We ran DFT (r2SCAN) on intermetallic Ba2PdGa3Sn4 (#115) and found that its reflection dip wavelength λ_dip is 540 nm and its dip reflectance is 53 %.